Calculated properties

CeHgOSb (space group P4/nmm, tetragonal) | DFT (r2SCAN) | magnetic moment 0.25 μB per atom
CdO6Pd2Pt (space group Cmmm, orthorhombic) | DFT (r2SCAN) | mean Bader charge (Cd) 1.35 e | mean Bader charge (Pd) 1.46 e | mean Bader charge (Pt) 1.11 e | mean Bader charge (O) -0.90 e
AlNaOSe (space group Pmc21, orthorhombic) | DFT (r2SCAN) | theoretical band gap 3.47 eV
InS3YZn (space group Cmcm, orthorhombic) | r2SCAN shifted to the HSE06 gap | theoretical onset above band gap 0.32 eV | onset of direct absorption at 10 per μm 3.66 eV | direct absorption at 589 nm 0.00 per μm | efficiency of an ideal solar cell 0.5 μm thick by direct absorption 5.2 %
Cl8CrKSn2 (space group P-1, triclinic) | r2SCAN+U+rVV10 | effective density of valence states at 300 K 2.8e+20 per cm³ | distance to the next valence band of its spin 0.18 eV | distance to the valence top of the other spin 0.00 eV
CrF6NaSn (space group P-31c, trigonal) | hybrid DFT (HSE06) | sizes of the largest moments within atomic spheres (Cr) 2.44 μB
KS2Sb (space group P2/c, monoclinic) | r2SCAN+rVV10 | field gradient Vzz (K) 1.28 ×10²¹ V/m² | field gradient's asymmetry (K) 0.39 | quadrupole coupling size (K) 1.86 MHz | highest NQR line (K) 0.955 MHz | field gradient Vzz (Sb) -26.7 ×10²¹ V/m² | field gradient's asymmetry (Sb) 0.72
Au12MnPd6 (space group R-3, rhombohedral) | DFT (r2SCAN) | states at Fermi level with spin-orbit coupling 0.28 per eV per atom